Computed values

When single-crystal copper with (110) surface orientation is calculated with PBEsol, the vacuum work function is 4.5 eV.
When Hf0.5Zr0.5O2 in the monoclinic P21/c phase (clamped to the polar phase's (011) plane at +2% biaxial strain, in its own lowest orientation, one quasi-random Hf16Zr16O64 cell) is calculated with PBEsol (remark: not checked against measurements), the direction-averaged clamped-strain static permittivity is 21.4, the static permittivity normal to the film (at fixed strain, with its long axis at about 45° to the film's normal, its twofold axis in the film's plane and the normal within its obtuse angle) is 22.8, the average ion-clamped dielectric constant ε∞ is 5.37, the lowest eigenvalue of the clamped static dielectric tensor is 18.7, the intermediate principal component of the static permittivity tensor (clamped) is 22.2 and the highest principal static relative permittivity at constant strain is 23.3.
We ran r2SCAN+rVV10 on (In, Gd)-codoped w-AlN with In on 4.17% and Gd on 4.17% of cation sites (stress-free, one quasi-random Al44In2Gd2N48 cell, single domain) (remark: this method missed its lab check) and found that its piezoelectric coefficient d33 is 5.8 pm/V, its piezoelectric coefficient d31 is -2.5 pm/V, its piezoelectric coefficient d15 is -3.2 pm/V and its d33,f (clamped film, along c) is 4.29 pm/V.
When the aqueous cleavage of the Si-N bond of SiH2(NH2)-NHSiH3 (a cluster model of hydrogen-rich nitride or polysilazane) by OH⁻ (3 further explicit waters, etchant at 1 mol/L, an alternative to the lowest path found, associative path) is calculated with LC-ωPBE-D3(BJ)/SMD//B3LYP-D4 (remark: this method missed its lab check; ωB97M-V's Si-N barriers are far below those from measured etch rates), the overall free-energy barrier ΔG‡ (25 °C, largest climb from the reactants or any earlier minimum) is 54.4 kJ mol⁻¹.
We ran a collision-limit estimate on r2SCAN-D4//PBE0-D3(BJ) with Lindemann falloff on the gas-phase reaction CH3I → CH3 + I (remark: not checked against measurements) and found that its log10 of an upper bound on the rate constant in s⁻¹ at 300 °C, in 100 Pa of N2 is -7.9.
When one CH4 molecule in hydrogenated amorphous silicon carbonitride (a-SiCN:H, 21 at.% H, Si46N32C26H28 cell) (at one cell's lowest site, centred 2.19 Å from the nearest atom of the undisturbed glass, closest contact H to H 2.01 Å, at rest) is calculated with r2SCAN+rVV10 (remark: the glass is a bond-switching model; for the intact gas, which may also react with the glass), the highest harmonic frequency from the guest-only partial Hessian is 3130 cm-1, the 2nd highest harmonic frequency from the guest-only partial Hessian is 3100 cm-1, the ω_harm of the guest (3rd highest mode, fixed host) is 3090 cm-1, the rigid-host harmonic frequency ω of guest mode 4 (in descending order of frequency) is 2970 cm-1, the rigid-host harmonic frequency ω of guest mode 5 (in descending order of frequency) is 1550 cm-1 and the rigid-host harmonic frequency ω of guest mode 6 (in descending order of frequency) is 1540 cm-1.
When interstitial chromium diffusion in HfZrO4 [Pc] (an ordered alloy, path: the lowest for long-range travel along one line, charge +3) is calculated with HSE06 (remark: a rival form or path lies close; not checked against measurements), the migration volume (positive if pressure raises the barrier) is -3.3 Å³.
We ran RPBE on Al at the Σ3 (111)[1-10] symmetric tilt grain boundary in fcc Ir (one solute atom per 0.77 nm²) (remark: the same calculation in r2SCAN missed its lab check) and found that its ΔE_seg for the most stable segregation site, bulk Ir substitutional reference (negative = attractive) is -0.14 eV.
We ran rev-vdW-DF2 on solid Lu(C2H12B2N)3(thf) (C2H12B2N has SMILES [BH3-][N+]([BH3-])(C)C) (molecular crystal, space group P21/c, 4 formula units per primitive cell) (remark: this method missed its lab check on differences between like compounds; this functional's sublimation energies depend on the pseudopotentials) and found that its sublimation energy at 0 K without ZPE is 159.4 kJ mol⁻¹, its sublimation enthalpy at 298 K from the static energy with a −2RT correction is 154.5 kJ mol⁻¹, its rigid-molecule static sublimation energy (in-crystal molecular geometry) is 165.8 kJ mol⁻¹ and its ΔE_relax (isolated molecule, crystal geometry → optimized geometry) is -6.3 kJ mol⁻¹.
When the reaction CH2* → CH* + H* on Al-terminated γ-TiAl(110) is calculated with rev-vdW-DF2, the C-H bond length in the transition state (breaking bond) is 1.66 Å, the imaginary frequency of the transition state (magnitude, rigid slab) is 968 cm-1, the total net Bader charge of the adsorbed species in the TS geometry is -2.03 e and the ZPE(TS) − ZPE(reactant state) is -0.13 eV.
When gaseous TiCl2(NHMe) (name: dichloro(methylamido)titanium) is calculated with ωB97M-V//ωB97X-D3(BJ) (remark: not checked against measurements), the adiabatic EA is 1.24 eV.
When the ligand transfer O* + SOCl2 → O-SOCl* + Cl*, which hands Cl to a top Si atom (originally bonded to 4 O) on amorphous SiO2 presenting 1.4 free OH per nm² (1.45 nm² cell) is calculated with r2SCAN+rVV10 (remark: one patch of a glass that a learned potential made; the site is in a strained three-membered ring; the surface is metastable, as it has a lower form), the transition-state Bader charge of the reacting Si atom is 3.25 e, the transition-state Bader charge of the reacting O atom is -1.47 e, the transition-state Bader charge of the reacting S atom is 1.84 e and the transition-state Bader charge of the reacting Cl atom is -0.45 e.
When the gas-phase ion-pair formation e⁻ + CuCp(OH2) → Cu(OH2)⁺ + Cp⁻ + e⁻ is calculated with r2SCAN-D4//ωB97X-D3(BJ) (remark: not checked against measurements), the thermodynamic threshold energy at 0 K is 7.82 eV.
We ran optB88-vdW//rev-vdW-DF2 on the reaction SiFCH3* → CH3* + SiF* on Ru/Si-terminated CsCl-type RuSi(110) (remark: the same calculation in rev-vdW-DF2 missed its lab check) and found that its activation energy (Ea) relative to the adsorbed reactant state is 1.16 eV.
We ran RPBE on r2SCAN+rVV10 geometries on an MFM capacitor of tetragonal (P4mm) KNbO3 (001) with its Rh-terminated RhAl(001) top and bottom electrodes shorted (17 cation planes thick, ending in KO, CsCl-type RhAl strained to fit the film, abrupt single-domain model) (remark: not checked against measurements; the electrode is strained by up to 5.6%; carriers spilled into the film in r2SCAN+rVV10, so barriers and fields reflect a pinned band edge, not the interface) and found that its out-of-plane electric field in the film (negative when opposite to the polarization) is -2.6 MV/cm.
We ran transition-state theory on r2SCAN+rVV10 on the reaction HfCl4 → HfCl3* + Cl* at a full inhibitor layer of butylamine (bound by BuNH2 → C4H10N* + ½ H2; 2.5 per nm²), less one molecule per cell, on clean Ru(0001) surface (1.57 nm² cell, gas at 10 Pa) (remark: not checked against measurements; the product can fall back, so it assumes a further step that takes 1 s; with estimated vibrations) and found that its log10(r_net / s⁻¹) per site at 150 °C, competing reactions neglected is -0.8, its log10(r_net / s⁻¹) per site at 250 °C, competing reactions neglected is -0.6 and its log10(r_net / s⁻¹) per site at 350 °C, competing reactions neglected is -0.4.
When Ta(i) in ceria (CeO2) [Fm-3m] is calculated with HSE06 (remark: a lower state may be missing; spin-orbit coupling matters here, and is left out; less sure for a partly filled d or f shell; r2SCAN misplaces the host's 4f levels; an unsure finite-size correction; the host's gap may be too narrow; this method missed its lab check), the (3+/5+) transition level above the valence band is 2.47 eV and the (3+/5+) transition level below the conduction band is 1.16 eV.
We ran rev-vdW-DF2 on solid C4H9F3Si (SMILES C[Si](C)(C)C(F)(F)F) (molecular crystal, space group P21/m, 2 formula units per primitive cell) and found that its average Si-C bond distance is 1.889 Å, its shortest F···H contact between neighbouring molecules is 2.62 Å, its shortest H···H contact between neighboring molecules is 2.40 Å and its shortest C···H contact between neighbouring molecules is 3.08 Å.
When randomly distributed substitutional Mo on Ta sites in Ta2N [P-3m1] (3.0 per 100 lattice sites, or 5% of the Ta sites) is calculated with PBEsol, the typical nearest-neighbour Mo–Mo separation is 3.48 Å, the typical dNN(Mo→N) is 2.16 Å, the typical dNN(Mo→Ta) is 2.94 Å, the typical nearest-neighbour N–N separation is 3.04 Å, the typical dNN(N→Ta) is 2.15 Å and the typical nearest-neighbour Ta–Ta separation is 2.94 Å.
We ran transition-state theory on optB88-vdW//r2SCAN+rVV10 on bis(ethylcyclopentadienyl)ruthenium adsorbed on a full inhibitor layer of acetylacetone (enol) (bound by Hacac + OH* → C5H7O2* + H2O; 2.8 per nm²), less one molecule per cell, on wz-CoO(0001) with 5.7 bridging OH nm⁻², as a model of the native oxide on cobalt (1.40 nm² cell, gas at 10 Pa) (remark: not checked against measurements; this method nearly closes the oxide's gap; with estimated vibrations) and found that its log₁₀ of the equilibrium fractional surface coverage of the undissociated molecule at 250 °C, reactions excluded is -5.3.
We ran r2SCAN-D4//ωB97X-D3(BJ) on InO(g) + e⁻ → In⁻(g) + O(g) (remark: not checked against measurements; an atom's spin-orbit lowering may be too small) and found that its thermodynamic threshold energy at 0 K is 3.03 eV.
We ran r2SCAN-D4/SMD//B3LYP-D4 on acidic Zr–N hydrolysis of Zr(OH)3-NH2 (oxidized Zr nitride surface cluster) with H3O⁺(aq) (3 further explicit waters, etchant at 1 mol/L, hydrolysis) (remark: this method missed its lab check; the change with temperature is unreliable; the metal has fewer neighbors than in many solids, so may react far more easily than its film; the metal may hold too few waters; ωB97M-V's barriers on metals are below measured ones) and found that its log10 of the Eyring rate constant per bond (s⁻¹) at 80 °C and 1 M etchant is 5.5 and its log10 of the Eyring rate constant per bond (s⁻¹) at 160 °C and 1 M etchant is 6.9.
We ran ωB97M-V//ωB97X-D3(BJ) on gaseous GeCl2(NH3) (name: amminedichlorogermanium) and found that its weight of Cl-centered 3p orbitals in the vertical-ionization hole orbital is 43 %, its weight of Ge-centered 4s orbitals in the vertical-ionization hole orbital is 28 %, its weight of Ge-centered 4p orbitals in the vertical-ionization hole orbital is 22 % and its r.m.s. radius of the orbital that loses an electron on vertical ionisation is 2.0 Å.
When the reaction Mo(PhEt)2 → Mo(PhEt)* + PhEt (Mo(PhEt)2 = bis(ethylbenzene)molybdenum) at a full inhibitor layer of acetic acid (bound by AcOH + NH2* → C2H3O2* + NH3; 4.3 per nm²), less one molecule per cell, on NH2/NH-terminated amorphous Si3N4 (4.3 NH2/nm², 4.3 NH/nm²) (1.16 nm² cell) is calculated with r2SCAN+rVV10 (remark: not checked against measurements; its edge-sharing tetrahedra may be unusually reactive; one patch of a glass that a learned potential made; other bonds change too; the slab has a lower form), the overall reaction energy, separated reactants to separated products is 0.68 eV.
We ran PBE0-D3(BJ) on the gas-phase reaction V(iBu)Cl3 → VCl3 + iBu and found that its BDE_298 is 167.5 kJ mol⁻¹ and its ΔS of reaction at T = 298 K and p = 1 bar is 199 J/(mol K).
When one NO molecule in Si4O5N2 (amorphous) is calculated with r2SCAN+rVV10 (remark: not checked against measurements; a learned potential made the glass; the search can miss sites where the gas takes an electron or reacts; in some cells a structure isn't fully relaxed), the 5-cell median of the bottleneck energy on the easiest diffusion path through the glass, relative to the most stable site is 1.62 eV and the median ZPE-corrected diffusion barrier over 5 cells, from the most stable site to the highest point of the easiest path through the amorphous network is 1.65 eV.
When *N2H4 → *NH2NH + *H on CH2CHCH2*-precovered Rh(111), 2.0 CH2CHCH2* nm⁻² (1.01 nm² cell) is calculated with RPBE//rev-vdW-DF2 (remark: any barrier to entering the layer is left out), the saddle-point energy with respect to the gaseous reactant is 0.55 eV.
When Al0.67Sc0.33N:Ga (16.7 cat%), layered hexagonal structure with the layers fixed flat (clamped to the wurtzite phase's (0001) plane at -1% biaxial strain, one quasi-random Al24Sc16Ga8N48 cell) is calculated with r2SCAN+rVV10 (remark: not checked against measurements), the film energy relative to the wurtzite-type film is 334.6 meV per formula unit.
We ran B3LYP-D4/C-PCM on the first transition state in the aqueous cleavage of the Si-O bond of Si(OSi(OH)3)2(OH)-OSi(OH)3 (a cluster model of SiO2) by water (3 further explicit waters, in pure water, associative path; at this point: Si-O forms and H transfer) and found that its silicon–oxygen separation along the bond to the leaving group is 1.669 Å, its unsigned wavenumber of the imaginary mode is 539 cm-1, its length of the forming Si–O bond is 1.886 Å and its attack angle relative to the bond to the leaving group is 86 deg.
We ran ωB97M(2)//PBE0-D3(BJ) on the gas-phase reaction Si(OMe)3(OtBu) → Si(OMe)2(OtBu) + OMe (remark: not checked against measurements) and found that its BDE_298 is 521.0 kJ mol⁻¹.
We ran PBE0-D3(BJ) on r2SCAN+rVV10 geometries on the reaction Si-O + H2O → Si-OH + H-O of one molecule with one Si-O bond in amorphous Al2SiO5 (at one 1.61 Å bond picked as typical, with the attacked Si bonded to 4 O, and the leaving O to 2 Si at an angle of 144° to the bond) (remark: a learned potential made the glass; the highest of 2 saddles; a higher saddle may lie on the way) and found that its calculated zone-center band gap of the transition-state supercell is 6.55 eV.
When the gas-phase reaction TiCl3(OtBu) → TiCl3(OH) + Me2C=CH2 is calculated with ωB97M(2)//PBE0-D3(BJ) (remark: not checked against measurements), the enthalpy of reaction at 298 K is 104.1 kJ mol⁻¹.